At the DFT (r2SCAN) level, Pt5In [C2/m] shows a reflectance (450 nm) of 59 %, a reflectance (550 nm) of 65 %, a reflectance (633 nm) of 69 % and a reflectance (650 nm) of 69 %.

According to DFT (r2SCAN), Ca2AuZnN [P21/m] has a reflectance (450 nm) of 39 %, a reflectance (550 nm) of 34 %, a reflectance (633 nm) of 42 % and a reflectance (650 nm) of 45 %.

At the DFT (r2SCAN) level, Cu3Sn4 [C2/m] shows a reflectance (450 nm) of 71 %, a reflectance (550 nm) of 77 %, a reflectance (633 nm) of 78 % and a reflectance (650 nm) of 78 %.

According to DFT (r2SCAN), Ti2NiZn [P4mm] has a reflectance (450 nm) of 50 %, a reflectance (550 nm) of 60 %, a reflectance (633 nm) of 55 % and a reflectance (650 nm) of 56 %.

At the DFT (r2SCAN) level, Li3Pt2Ge2 [R-3m] shows a reflectance (450 nm) of 47 %, a reflectance (550 nm) of 59 %, a reflectance (633 nm) of 60 % and a reflectance (650 nm) of 61 %.

At the DFT (r2SCAN) level, Y2CuAg [P4/mmm] shows a reflectance (450 nm) of 37 %, a reflectance (550 nm) of 41 %, a reflectance (633 nm) of 50 % and a reflectance (650 nm) of 53 %.

According to DFT (r2SCAN), YCo4B [P6/mmm] has a reflectance (450 nm) of 53 %, a reflectance (550 nm) of 58 %, a reflectance (633 nm) of 62 % and a reflectance (650 nm) of 62 %.

At the DFT (r2SCAN) level, RhPt3B2 [Pm] shows a reflectance (450 nm) of 44 %, a reflectance (550 nm) of 50 %, a reflectance (633 nm) of 50 % and a reflectance (650 nm) of 50 %.

At the DFT (r2SCAN) level, SrMgRuGa2 [P4/mmm] shows a reflectance (450 nm) of 42 %, a reflectance (550 nm) of 39 %, a reflectance (633 nm) of 39 % and a reflectance (650 nm) of 39 %.

According to DFT (r2SCAN), AcMg2Au [Cmcm] has a reflectance (450 nm) of 61 %, a reflectance (550 nm) of 67 %, a reflectance (633 nm) of 62 % and a reflectance (650 nm) of 61 %.

According to DFT (r2SCAN), BaZn3Al2 [Cmcm] has a reflectance (450 nm) of 66 %, a reflectance (550 nm) of 67 %, a reflectance (633 nm) of 66 % and a reflectance (650 nm) of 65 %.

At the DFT (r2SCAN) level, Ba5Ga5Sn [P-6m2] shows a reflectance (450 nm) of 47 %, a reflectance (550 nm) of 49 %, a reflectance (633 nm) of 51 % and a reflectance (650 nm) of 50 %.